Simulation summary

formula, space group, case, theory, remark, result
C4F12P2, "P-1, no. 2", P = 1 GPa, DD-PBE0, -, calculated smallest direct gap 7.410 eV
HfPtPdAu, I-4m2, -, AM05, -, energy of formation -0.8 eV/atom
LaYSn2, P4/mmm, on the lattice of LaYAl2, DFT (PBEsol), -, "resistivity times mean free path, ρλ (in the basal plane) 8.837 10⁻¹⁶ Ω m²; resistivity times mean free path, ρλ (along c) 10.19 10⁻¹⁶ Ω m²"
Ga2AlN2As, "P3m1, no. 156", at the lattice parameters of Ga2AlN2P, PET-MAD-S 1.6 (machine-learned potential), -, lowest optical phonon at the zone centre (negative if imaginary) 43.60 cm⁻¹
AgZnSO4F, "C2/c, no. 15", -, BEEF-vdW, -, volume 13 Å³/atom
PtCu4, I4/m, -, hybrid DFT (HSE06), without LO-TO splitting, top optical phonon 209 cm-1
Ca2SnSe2S2, "Pbam, no. 55", -, DFT (r2SCAN), doubtful, hole mass (harmonic mean over directions) 0.574 m_e
Cu2HgGeS2Te2, "C2, no. 5", "(010) in-plane biaxial strain of +2%, no out-of-plane cell relaxation", DFT (r2SCAN), -, calculated band gap 0.0 eV
Na2AgTiF7, "Cm, no. 8", -, hybrid DFT (HSE06), -, calculated band gap 4.2 eV
AgInGeSe4, "I-4, no. 82", -, hybrid DFT (HSE06), -, lowest optical phonon at the zone centre (negative if imaginary) 46.86 cm⁻¹
D023 Pd3In, -, -, DFT (PBEsol), without LO-TO splitting, top optical phonon 209 cm-1
ordered Hg0.5Zn0.5S, "Pna21, no. 33", -, hybrid DFT (HSE06), without LO-TO splitting, top optical phonon 320 cm-1
Cd2OS, "Pnma, no. 62", -, hybrid DFT (HSE06), -, calculated smallest direct gap 1.101 eV
HfZrCB, P4/mmm, -, DFT-LDA, -, energy of formation -0.7 eV/atom
CrB-type YGe, -, -1.2% uniaxial deformation along [100], hybrid DFT (HSE06), -, volume 23 Å³/atom
CsRbAg2Te2, P-3m1, -, r2SCAN+D3(BJ), -, calculated smallest direct gap 0.981 eV
Mg3HfTi2Ir3Al3, "Imm2, no. 44", -, DFT (PBEsol), -, energy of formation -0.6 eV/atom
CsRb2KH4, "P4/mmm, no. 123", "(001) in-plane biaxial strain of -4.5%, no out-of-plane cell relaxation", PET-OMat-S (machine-learned potential), -, "energy relative to the unstrained cell 11.95 meV/atom; mean in-plane stress, positive in tension -1.721 GPa"
ordered Hg0.25Mg0.75Te, "Amm2, no. 38", -, DFT-LDA, doubtful, mean electronic relative permittivity 7.410; long-wavelength refractive index (mean over directions) 2.722
MgBe2Zn2S5, "R3m, no. 160", -, DFT (PBEsol), doubtful, lattice thermal conductivity along the c axis at 300 K 7.071 W/(m K)
SrYScTe4, P2/m, -, DFT (r2SCAN), -, hole mass (harmonic mean over directions) 0.360 m_e; energy of mixing from SrY2Te4 and SrSc2Te4 in the P2/m structure 3.714 meV/atom
Sr6Si2N, "Fm-3m, no. 225", -, DFT (PBEsol), -, density of states within about 0.2 eV of the Fermi level 0.526 states/eV per atom; shear modulus (Hill average) 26.38 GPa; Young's modulus (Hill average) 62.12 GPa; elastic constant C11 64.81 GPa; elastic constant C12 15.73 GPa; elastic constant C44 27.69 GPa
GaNbO4, C2/m, -, WC, -, calculated smallest direct gap 3.811 eV
Hf2WB2, P4/mbm, on the lattice of Ta2WB2, DFT (PBEsol), -, resistivity from phonons at 300 K (in the basal plane) 15.53 μΩ cm; resistivity from phonons at 300 K (along c) 6.925 μΩ cm; electron-phonon coupling constant λ 0.310; electrons' mean free path at 300 K 10.31 nm